Calculated properties

Sn2TiZrS8 (space group C2/m), (001) biaxial strain, ε = -3.6% by r²SCAN → energy relative to the unstrained cell 22.35 meV/atom, mean in-plane stress, positive in tension -4.560 GPa
Tl2Cs2Br3Cl3 (space group Fmm2), +0.8% [010] uniaxial strain by MACE-MPA-0 (machine-learned potential) → volume 39.7 Å³ per atom
Ga4TeSe2S (space group P3m1), +1% uniaxial strain along [11-20], other dimensions held by PBE0@PBE → calculated band gap 1.63 eV
MoWO6 (space group P4cc), (001) biaxial strain, ε = -1% by GGA-PBEsol (remark: doubtful) → hole mass (harmonic mean over directions) 1.389 m_e
InScYN3 (space group I4mm), (100) biaxial strain, ε = -2% by GGA-PBE → lowest optical phonon at the zone centre (negative if imaginary) 90.76 cm⁻¹
Cd2SeTe (space group R-3m) by PET-MAD-S 1.6 (machine-learned potential) → volume 25.5 Å³ per atom
Sr3PBi (space group Pm-3m) by GGA-PBEsol → density 4.503 g/cm³, mean distance to the nearest neighbour 3.087 Å, lattice constant a 5.702 Å, mean distance from the P site to its 6 nearest neighbours 2.851 Å
AlBN2 (space group R3m), -1% biaxial strain in the (0001) plane by TPSS → volume 8.2 Å³ per atom
Na2MgPb (space group P63/mmc) by GGA-PBE (remark: doubtful: it includes the strain energy of another functional's geometry) → formation energy -0.16 eV per atom
Ag4SrCTe (space group R3m) by PET-MAD-S 1.6 (machine-learned potential) → lowest optical phonon at the zone centre (negative if imaginary) -113.9 cm⁻¹
Pb4CdSe5 (space group I-4m2) by PET-OMAD-S (machine-learned potential) → lowest optical phonon at the zone centre (negative if imaginary) -38.21 cm⁻¹
Ti2ZrBa3O9 (space group Pmm2), [100]–[010] shear strain: +2.25% by GGA-PBE (remark: doubtful) → hole mass (harmonic mean over directions) 1.372 m_e
MgCuO2 (space group Pmn21) by PET-OMat-S (machine-learned potential) → shear modulus (Hill average) 31.12 GPa, Young's modulus (Hill average) 86.04 GPa
half-Heusler SnPdZr, (111) biaxial strain, ε = -0.75% by GGA-PBE → energy relative to the unstrained cell 1.712 meV/atom, mean in-plane stress, positive in tension -1.701 GPa
Li8GeO6 (space group P63cm), +4.5% uniaxial strain along [1-100] by rigid-ion Morse (force field) → energy relative to the unstrained cell 5.620 meV/atom, uniaxial stress, positive in tension 4.136 GPa
WMoTe4, sheet by r²SCAN → calculated smallest direct gap 1.148 eV